monoclinic SrCeH<sub>5</sub> (space group Cc) was studied in DFT-r2SCAN (remark: the magnetic order is undecided), where its maximum local magnetic moment equals 0.91 Bohr magnetons and its magnetic polarization J equals 0.13 T.

Within DFT-r2SCAN, Y2Al3Si (space group P6/mmm) (no spin) is found to have a mean atomic volume of 21.2 Å^3/atom.

tetragonal Mn<sub>12</sub>Ge<sub>5</sub> (space group I4/m) was studied in DFT-r2SCAN, where its maximum local magnetic moment equals 3.85 Bohr magnetons, its magnetic polarization J equals 0.65 T, its abs((N_↑ − N_↓)/(N_↑ + N_↓)) at E<sub>F</sub> equals 62 % and its min(E<sub>non</sub>-FM) − E<sub>FM</sub> equals -79.4 meV per magnetic atom.

rhombohedral HgInAsSe (space group R3m) was studied in r2SCAN+rVV10, where its magnetic moment per atom equals 0.00 μB/atom.